Simulation summary

Crystal & Space group & Case & Functional & Remark & Result \\
\hline
β-thallium triborate & - & - & r²SCAN & - & calculated density 4.75 g/cm3; energy relative to competing phases -6 meV/atom; cohesive energy 6.21 eV atom⁻¹ \\
ordered Sn0.8Ge0.2O & P4/n, no. 85 & - & HSE06 & - & theoretical Eg (direct) 1.40 eV; theoretical Eg^SOC 0.84 eV \\
Zr2Si & I4/mcm & - & r²SCAN & - & elastic shear modulus 95 GPa; elastic modulus (E) 230 GPa \\
MnFeOs3 & Cmcm & - & r²SCAN & - & formation energy 0.02 eV atom⁻¹ \\
SrSi4O9 & P-6c2, no. 188 & - & r²SCAN & - & cell volume per atom 11.9 Å³/atom \\
CsY3Hf2Zr2N8 & R-3m, no. 166 & - & r2SCAN+rVV10 & - & magnetization M 0.00 Bohr magnetons per atom \\
Sr3MoO6 & R-3, no. 148 & H interstitial defect (H(i)) & derived from the study of a defect (r2SCAN, against HSE06's band edges), and from the study of self-trapping (r2SCAN, with the carrier's self-interaction removed) & - & energy cost of replacing a hole with a proton -1.48 eV \\
Ni2In2Al & P-3m1, no. 164 & - & PBEsol & - & elastic shear modulus 64 GPa; elastic modulus (E) 163 GPa \\
Li2Hf3N4 & R-3m & substrate: GaN(0001) & r²SCAN & - & lattice mismatch strain with the GaN(0001) substrate at the best simple match 1.1 %; epitaxial strain on GaN(0001) at the optimal symmetry-conserving lattice match 1.1 %; misfit strain for the best simple symmetry-preserving match to GaN(0001) 1.1 %; area of the smallest interface cell matching the GaN(0001) substrate to within 2% 9 Å² \\
NiFe4Te4 & Pmm2, no. 25 & - & r²SCAN & - & magnetization M 0.00 Bohr magnetons per atom \\
Re3TcC2 & P-3m1, no. 164 & - & r²SCAN & - & elastic shear modulus 269 GPa; elastic modulus (E) 662 GPa \\
YZr2N3 & P-3m1, no. 164 & - & r²SCAN & - & magnetization M 0.00 Bohr magnetons per atom \\
KHf2N3 & I4/mmm, no. 139 & neutral vacant N site (VN) & r2SCAN with the RPA's correction & - & V_N formation energy (RPA-corrected) 4.25 eV \\
As15Te2S16Br15 & P1, no. 1 & (102) facet & r2SCAN+rVV10 & - & E_surf 0.15 J/m² \\
Zn4Ti3Ge3O16 & P-1 & (01-2) surface & r²SCAN & - & E_surf 0.98 J/m² \\
BaW4N6 & Pmm2, no. 25 & - & r²SCAN & - & formation energy -0.75 eV atom⁻¹ \\
MnW6O12 & R-3, no. 148 & - & r²SCAN & the magnetic order is undecided & maximum local magnetic moment 4.12 μ_B; spontaneous magnetization 0.25 T; ferromagnetic stabilization energy relative to the lowest competing magnetic order -4 meV per magnetic atom \\
MnSbS2Br & C2/m, no. 12 & - & HSE06 & - & theoretical Eg (direct) 2.42 eV \\
MnReO5 & I-4, no. 82 & - & r²SCAN & - & weighted surface energy of the Wulff shape 0.18 J/m²; relative area of the most exposed facet family in the Wulff construction 79 %; flatness of the Wulff polyhedron 1.28; particle elongation (Gibbs–Wulff construction) 1; ECS sphericity 0.89; 5 nm particle formation energy -1.773 eV atom⁻¹ \\
Zr19N20 & R3m, no. 160 & - & r²SCAN & - & magnetization M 0.00 Bohr magnetons per atom \\
LiSrCaMg2AlN4 & C2/m, no. 12 & - & r²SCAN & - & elastic shear modulus 85 GPa; elastic modulus (E) 202 GPa \\
Nb2Se9 & P-1 & (01-1) surface & r2SCAN+rVV10 & - & IP 5.04 eV \\
Sr3(AsO4)2 & R-3m & - & G0W0 from r2SCAN & - & theoretical G0W0 band gap 7.39 eV \\
Na3Sc8Zr3S16 & R3m, no. 160 & (10-14) facet & r²SCAN & - & E_surf 0.55 J/m² \\
ordered Ru2ZnSn0.5Ge0.5 & P4/mmm, no. 123 & - & r2SCAN+rVV10 & - & elastic shear modulus 100 GPa; elastic modulus (E) 261 GPa \\
Lu3Y4Pd4 & P4/mbm & - & r²SCAN & - & elastic shear modulus 8 GPa; elastic modulus (E) 24 GPa \\
Ca4Bi2Se & Fd-3m & (310) surface & r²SCAN & - & IP 3.37 eV \\
Dy2Pt2O7 & Fd-3m, no. 227 & - & r²SCAN & - & calculated density 10.42 g/cm3; energy relative to competing phases -150 meV/atom \\
Y2Pt4GaPb & P-3m1, no. 164 & (01-12) facet & PBEsol & - & work function 3.96 eV \\
AsTeSe & C2/m, no. 12 & - & r2SCAN+rVV10 & - & elastic shear modulus 13 GPa; elastic modulus (E) 34 GPa \\
Hf2Zr5TlC6Bi & P3m1, no. 156 & - & r²SCAN & - & cell volume per atom 16.0 Å³/atom \\
HfTi2VO6 & R3 & - & r²SCAN & - & calculated density 6.35 g/cm3; energy relative to competing phases 91 meV/atom; cohesive energy 6.85 eV atom⁻¹; DOS at EF 0.11 per eV per atom \\